First-principles data

Compound & Space group & System & Functional & Remark & Result \\
\hline
CsNO2 & P3121 & interstitial H, in equilibrium with the phases into which the crystal would decompose & r2SCAN with HSE06 band edges & - & formation energy with Fermi level in mid gap 2.16 eV \\
Al7 B1 N8 & Cm & La-for-Al substitution, Wyckoff site 4b, x = 0.34, y = 0.24, z = 0.17 & r2SCAN with HSE06 band edges & further charges may be stable & unpaired electrons (charge +2) 0.00; unpaired electrons (charge +1) 1; unpaired electrons (charge 0) 0.00; unpaired electrons (charge -1) 1; unpaired electrons (charge -2) 0.00 \\
wurtzite indium monoarsenide & P63mc & neutral missing As atom, arsenic chemical potential at its upper limit & r2SCAN+rVV10 & - & formation energy 2.7 eV \\
In2 Li2 Se6 Si1 & Cc & In-on-Li antisite, at (0.21, 0.3, 0.67) on Wyckoff site 4a, growth optimized to form this defect & r2SCAN+rVV10 with HSE06 band edges & further charges may be stable & formation energy with Fermi level in mid gap 0.62 eV \\
B2 Fe1 W2(110) & P4/mbm & terminated by a half-occupied layer of B over W2B2 & DFT (r2SCAN) & - & work function 4.9 eV \\
alpha-tin(II) oxide & P4/nmm & defect pair of a F-for-O substitution and a missing O atom & hybrid DFT (HSE06) & shallow levels aren't counted & highest stable charge 3 e; lowest stable charge 1 e \\
Al3 Ga1 N4 & P-43m & N interstitial & hybrid DFT (HSE06) & - & transition level above valence band (+2/+1) 0.52 eV; transition level below conduction band (+2/+1) 4.11 eV; transition level above valence band (+1/0) 2.24 eV; transition level below conduction band (+1/0) 2.39 eV; transition level above valence band (0/-1) 3.25 eV; transition level below conduction band (0/-1) 1.38 eV \\
As2 O6 Sr1 & P-31m & N-for-O substitution, in the growth limit that most favours this defect & r2SCAN with HSE06 band edges & - & formation energy with Fermi level at valence band top (charge +1) 2.58 eV; formation energy with Fermi level at valence band top (charge 0) 3.87 eV; formation energy with Fermi level at valence band top (charge -1) 6.99 eV \\
cubic boron monoarsenide & - & defect pair of a Si-for-As substitution and the H interstitial & hybrid DFT (HSE06) & - & metastable transition level above valence band (-1/-2) 1.57 eV; metastable transition level below conduction band (-1/-2) 0.25 eV \\
Ba1 Ca1 F6 Mg1(10-11) & P-31c & terminated by F over BaF (out of BaF2) and Mg and, on the other side, terminated by F (out of BaF2) over Mg and F & DFT (r2SCAN) & - & mean surface energy 0.60 J/m²; filled surface states above valence top 0.51 eV; empty surface states below conduction bottom 0.18 eV; mean tensile surface stress averaged over directions 0.1 N/m \\
Ta2 Te1 & P4/nmm & neutral missing Ta atom, Ta-rich chemical potential, lattice site 2c, frac. coords. [0.25, 0.25, 0.79] & r2SCAN+rVV10 & - & unrelaxed formation energy 1.68 eV; change of net moment 0.0 μB \\
C1 Cl1 La1 N2 & P21/m & Zr-for-La substitution & hybrid DFT (HSE06) & - & transition level above valence band (+1/0) 3.25 eV; transition level below conduction band (+1/0) 1.41 eV; transition level above valence band (0/-1) 3.62 eV; transition level below conduction band (0/-1) 1.04 eV; transition level above valence band (-1/-3) 3.96 eV; transition level below conduction band (-1/-3) 0.70 eV \\